- Hf2TiO6 (Immm): DFT-HSE06 computed band-gap energy 3.17 eV